Simulation summary

- strontium hafnium oxide [R3m]: LAK (remark: doubtful) average electron effective mass 0.50 mₑ